Computed values

Task: estimate the r2SCAN result for FePd2Be3 (P4/mmm).
Answer: B0 166 GPa

Q: What does r2SCAN+rVV10 give for PtVSbS6 (P21/m)?
A: The density is 5.09 g/cm^3, the energy relative to competing phases is 110 meV atom⁻¹, the cohesive energy (E_coh) is 4.08 eV per atom and the electronic density of states at the Fermi level N(EF) is 0.38 per eV per atom.

Task: estimate the r2SCAN+rVV10 result for CoGaSe3 (C2/m).
Answer: E_form -0.42 eV per atom

Task: estimate the r2SCAN result for Ca6La4Y2O15 (C2/m).
Answer: density 4.86 g/cm^3 and cohesive energy (E_coh) 6.37 eV per atom

Q: What does r2SCAN give for Nb3Mo2C (P21/m)?
A: The atomic volume is 15.1 A^3/atom.

Task: estimate the r2SCAN result for Fe5Be19Al5B (R3m).
Answer: density 3.72 g/cm^3, energy relative to competing phases 3 meV atom⁻¹, cohesive energy (E_coh) 4.18 eV per atom and electronic density of states at the Fermi level N(EF) 0.27 per eV per atom

Q: What does r2SCAN give for V3GaC (Cmcm)?
A: The calculated bandgap energy is 0.00 eV.

Q: What does r2SCAN give for the (112) facet of VCrCo2Si2 (P21/m)?
A: The specific surface energy is 2.29 J m⁻².